Calculations on the $\mathrm{Sn_{In}}$ defect in InN (charge state +1, free-carrier scattering neglected, defect concentration 1 × 10²⁰ cm⁻³, T = 300 K, RTA) with PBEsol (partly with r²SCAN force constants) + T-matrix and Boltzmann transport (remark: the same calculation in r2SCAN missed its lab check on dopants that give free carriers; the defect's scattering is probably a little low; the host's gap nearly or wholly closes in this functional) yield a phonon frequency (below which 50% of the heat is carried) of 2.2 THz and a phonon mean free path (below which 50% of the heat is carried) of 220 nm.

Calculations on a vacancy on O's site in α-Ga2O3 (R-3c) (charge +2, no free-carrier scattering, 1e20 defects/cm³, 300 K, relaxation-time approximation) with HSE06 (partly with r²SCAN force constants) + T-matrix and Boltzmann transport (remark: the same calculation in r2SCAN missed its lab check on dopants that give free carriers; the defect's scattering is probably a little low; the change in the bonds probably reaches beyond the atoms calculated; a lower structure may have been missed; this charge state may not be the stable one) yield a phonon frequency (below which 50% of the heat is carried) of 2.5 THz and a phonon mean free path (below which 50% of the heat is carried) of 51 nm.

With r²SCAN + T-matrix and Boltzmann transport, we obtain for P on O's site in wurtzite ZnO (P63mc) (charge -1, no free-carrier scattering, 1e20 defects/cm³, 300 K, relaxation-time approximation) (remark: this method missed its lab check on dopants that give free carriers; the defect's scattering is probably a little low; the change in the bonds probably reaches beyond the atoms calculated) a phonon frequency (below which 50% of the heat is carried) of 1.9 THz and a phonon mean free path (below which 50% of the heat is carried) of 100 nm.

Calculations on the $\mathrm{Ca_{Zn}}$ defect in ZnInGaO$_{4}$ (R3m) (BTE-RTA at 300 K, ordered configuration, neutral defect density 1 × 10^20 cm^-3) with r²SCAN + T-matrix and Boltzmann transport (remark: this method missed its lab check; the real, disordered material conducts heat much less well) yield a phonon frequency (below which 50% of the heat is carried) of 1.7 THz and a phonon mean free path (below which 50% of the heat is carried) of 210 nm.

Calculations on the $\mathrm{Zr_{Si}}$ defect in zinc-blende SiC (BTE-RTA at 300 K, neutral defect density of 1e20 cm^-3) with HSE06 (partly with r²SCAN force constants) + T-matrix and Boltzmann transport (remark: the same calculation in r2SCAN missed its lab check; may not be converged in the phonon mesh; from a small supercell, whose images affect the defect strongly) yield a phonon frequency (below which 50% of the heat is carried) of 2.3 THz and a phonon mean free path (below which 50% of the heat is carried) of 1300 nm.

Calculations on Ge on Sb's site in AlSb (F-43m) (charge -1, no free-carrier scattering, 1e20 defects/cm³, 300 K, relaxation-time approximation) with HSE06 (partly with r²SCAN force constants) + T-matrix and Boltzmann transport (remark: the same calculation in r2SCAN missed its lab check on dopants that give free carriers; the defect's scattering is probably a little low) yield a phonon frequency (below which 50% of the heat is carried) of 1.5 THz and a phonon mean free path (below which 50% of the heat is carried) of 300 nm.

With HSE06 (partly with r²SCAN force constants) + T-matrix and Boltzmann transport, we obtain for the $\mathrm{Li_{In}}$ defect in c-In$_{2}$O$_{3}$ (1 × 10²⁰ cm⁻³ defects in the -2 charge state on C2 indium sites, relaxation time approximation at 300 K, excluding phonon scattering by free carriers) (remark: the same calculation in r2SCAN missed its lab check on dopants that give free carriers; the defect's scattering is probably a little low; the change in the bonds probably reaches beyond the atoms calculated; rough, as an atom is too loosely held to be harmonic) a phonon frequency (below which 50% of the heat is carried) of 1.2 THz and a phonon mean free path (below which 50% of the heat is carried) of 150 nm.

With r²SCAN + T-matrix and Boltzmann transport, we obtain for the $\mathrm{C_{O}}$ defect in monoclinic HfO$_{2}$ (C relaxed away from the three-coordinate oxygen site, resembling a vacancy–interstitial complex, +4 charge state, 1×10²⁰ defects per cm³, electron–phonon scattering not included, at 300 K in the relaxation time approximation) (remark: this method missed its lab check on dopants that give free carriers; the defect's scattering is probably a little low; the host's anharmonic force constants fit less well than usual) a phonon frequency (below which 50% of the heat is carried) of 2.0 THz and a phonon mean free path (below which 50% of the heat is carried) of 31 nm.

Calculations on As on Al's site in alpha-Al2O3 (R-3c) (charge -2, As relaxed off the site, no free-carrier scattering, 1e20 defects/cm³, 300 K, relaxation-time approximation) with PBEsol (partly with r²SCAN force constants) + T-matrix and Boltzmann transport (remark: the same calculation in r2SCAN missed its lab check on dopants that give free carriers; the defect's scattering is probably a little low) yield a phonon frequency (below which 50% of the heat is carried) of 3.8 THz and a phonon mean free path (below which 50% of the heat is carried) of 43 nm.

With PBEsol (partly with r²SCAN force constants) + T-matrix and Boltzmann transport, we obtain for the $\mathrm{Si_{N}}$ defect in GaN (charge state -1, free-carrier scattering neglected, defect concentration 1 × 10²⁰ cm⁻³, T = 300 K, RTA) (remark: the same calculation in r2SCAN missed its lab check on dopants that give free carriers; the defect's scattering is probably a little low; the change in the bonds probably reaches beyond the atoms calculated) a phonon frequency (below which 50% of the heat is carried) of 2.1 THz and a phonon mean free path (below which 50% of the heat is carried) of 730 nm.

With PBEsol (partly with r²SCAN force constants) + T-matrix and Boltzmann transport, we obtain for interstitial C in cubic BAs (F-43m) (charge +1, 1 unpaired electron, no free-carrier scattering, 1e20 defects/cm³, 300 K, relaxation-time approximation) (remark: the same calculation in r2SCAN missed its lab check on dopants that give free carriers; leaves out scattering by the defect's spin or reorientation; from a small supercell, whose images affect the defect strongly) a phonon frequency (below which 50% of the heat is carried) of 4.1 THz and a phonon mean free path (below which 50% of the heat is carried) of 160 nm.

With r²SCAN + T-matrix and Boltzmann transport, we obtain for the $\mathrm{Be_{Al}}$ defect in B3 AlP (charge state -1, free-carrier scattering neglected, defect concentration 1 × 10²⁰ cm⁻³, T = 300 K, RTA) (remark: this method missed its lab check on dopants that give free carriers; the defect's scattering is probably a little low) a phonon frequency (below which 50% of the heat is carried) of 2.8 THz and a phonon mean free path (below which 50% of the heat is carried) of 250 nm.